Computed values

DFT (PBEsol) run on MgHfTiO5 (space group C2/m) (remark: doubtful) finished: electron effective mass = 3.25 m₀
PW91 run on orthorhombic YScInN3 (space group Imm2) finished: electron effective mass = 0.39 m₀
DFT (r2SCAN) run on orthorhombic Sc2TaNbN4O2 (space group Amm2) (remark: doubtful) finished: electron effective mass = 0.47 m₀
DFT-LDA run on monoclinic TiZrO4 (space group P21) (remark: doubtful) finished: electron effective mass = 1.78 m₀